Simulation summary

Ga8SbP7 (F-43m) / PET-OMAD-S+D3(BJ) (machine-learned potential) / energy of mixing from GaP and GaSb in the F-43m structure: 32.05 meV/atom